Simulation summary

Formula, Space group, System, Method, Remark, Result
(001)-oriented polar orthorhombic Hf0.5Zr0.5O2 (space group Pca2_1) between short-circuited (110)-oriented tungsten electrodes, -, "8 cation planes thick, ordered alloy, bcc W strained to fit the film, single domain, polarization counted from cubic fluorite, with Sn in place of all the outermost cations at its top interface, polarized toward the top interface", LDA on r2SCAN+rVV10 geometries, not checked against measurements; an interface reacted, Φn(top interface) − Φn(stoichiometric top interface) 0.46 eV
AlH(CH3)2 adsorbed on Al-terminated RuAl(100) precovered with 1.9 chd per nm², -, "1.61 nm² cell, chd: 1,3-cyclohexadiene", rev-vdW-DF2, this method missed its lab check on clean surfaces, Ead (negative = bound) -2.06 eV
[Hf(C6H5O3)(OH)5]²⁻(aq), -, "octahedral, singlet, ligand bound by 1 phenolic O; ligand, in any protonation state: maltolate", B3LYP-D4/C-PCM with no outer waters, -, bond length r(O-H) at the H bearing the most positive charge 0.967 angstrom; vibrational zero-point energy 423.7 kJ mol⁻¹; Hf coordination number 6
glassy Nb2O5, -, "reaction Nb-O + NH3 → Nb-NH2 + H-O of one molecule with one Nb-O bond, at one 1.86 Å bond picked for a low product, with the attacked Nb bonded to 5 O, and the leaving O to 2 Nb at an angle of 110° to the bond, with the molecule beside it, before it reacts", r2SCAN+rVV10, a learned potential made the glass; other bonds change too, Nb–O distance (attacked atom to leaving atom) 1.86 angstrom; interatomic distance from the attacked Nb center to the N of the reacting molecule 2.19 angstrom; separation between the incoming molecule's N and the transferred H 1.03 angstrom; d(O_leaving–H_transferred) 2.65 angstrom
clean Nb(110), -, "ordered monolayer of the carboxylic acid C19H38O2 (R-COOH → RCOO* + ½ H2, R = octadecyl), 4.34 molecules per nm², 1 per cell", optB88-vdW on rev-vdW-DF2 geometries, "this kind of calculation missed its lab check; such changes were mostly too negative; noisy by about 0.05 eV; a carboxylate has bent over, and binds through its carbon too", coating-induced work function change -1.16 eV
a-InZnO (In:Zn = 1:1), -, "O atom (bonded to 4 In; 3.17 Å from the defect) at an O vacancy holding one H (charge +1; as H on metal; the missing O was bonded to 3 In and 1 Zn; nearest metals Zn at 1.8 Å, In at 2.2 Å, In at 2.3 Å, In at 2.8 Å and In at 2.9 Å)", DFT-r2SCAN, such values missed their lab check; a learned potential made the glass, ¹⁷O quadrupolar coupling constant C_Q -3.49 MHz; quadrupole asymmetry parameter η 0.48
a-SiO2 with 4.1 F atoms/nm², -, "etch step (*O)3SiF + FNO(g) → (*O)2SiF2 + *ONO (FNO breaking the Si-O back bond), at the Si that starts bonded to F at 1.56, O at 1.61, O at 1.62 and O at 1.64 Å, whose 1.64 Å bond breaks, 1.45 nm² cell", r2SCAN+rVV10, "one patch of a glass that a learned potential made; one site of one small amorphous model; the surface is metastable, as it has a lower form; charges from the smooth valence density", net Bader charge on the O atom involved in the reaction at the transition state -1.34 e; net Bader charge on the Si atom involved in the reaction at the transition state 3.28 e; net Bader charge on the F atom involved in the reaction at the transition state -0.79 e; net Bader charge on the N atom involved in the reaction at the transition state 1.00 e
interstitial N near the interface of SiO2 on Si(001) (model 2), -, "1.3 Å into the Si from interface 1, bonded to 3 Si at charge +1, bonded to 3 Si at charge -1, Fermi level at the VBM of Si, against N2 molecules", DFT-HSE06, one site in one model; not checked against measurements, "ΔEf, charge state +1 -0.82 eV"
4H-SiC, P63mc, "As on Si's site next to Be on Si's site, 4H polytype, charge 0, spin 1/2, on the hexagonal site of Si and the quasi-cubic site of Si, about C1 symmetry, nucleus: C with 1 Be at 1.82 Å and 3 Si at 1.84 to 1.86 Å, 3.2 Å from the atom with the most spin", r2SCAN on HSE06 geometries, -, spin density integrated over the atom's Voronoi cell 0.057 electrons
gaseous AlCl2(NMe2), -, name: dichloro(dimethylamido)aluminium, binary-encounter-Bethe (BEB) theory on G0W0 levels//ωB97X-D3(BJ), not checked against measurements, total EI cross section (10 eV) 0.111 Å²; total EI cross section (12 eV) 0.414 Å²; total EI cross section (15 eV) 2.28 Å²; total EI cross section (20 eV) 6.48 Å²; total EI cross section (30 eV) 12.3 Å²; total EI cross section (50 eV) 16.8 Å²
clean GaP(001)-2×4 with mixed dimers, -, "reaction Sb(CH3)3(g) → Sb(CH3)2* + CH3* (dissociative adsorption; Sb(CH3)2 goes to the P atom and CH3 to the Ga atom) at the two atoms of one dimer (bare Ga and bare P), 2.36 nm² cell", HSE06-D3(BJ)//r2SCAN+rVV10, "its k-points omit Γ, so the gap may be too wide", calculated E_LUMO − E_HOMO of the thin slab before the step (surface states counted) 1.94 eV; energy of the slab's highest occupied state with respect to vacuum prior to reaction -5.05 eV; energy of the slab's lowest unoccupied state relative to the vacuum level before reaction -3.12 eV; calculated transition-state bandgap of the thin slab with surface states included 1.28 eV; calculated band gap Eg of the thin slab with its surface states in the product-adsorbed configuration 1.92 eV
gas-phase formation of RuClF4 and HF from RuF5 and HCl by protonolysis, -, -, r2SCAN-D4//ωB97X-D3(BJ), the same calculation in ωB97M-V missed its lab check on activation energies; the saddle lies below the separated products, enthalpy of activation at 298 K relative to the separated reactants on the quartet path -70.5 kJ mol⁻¹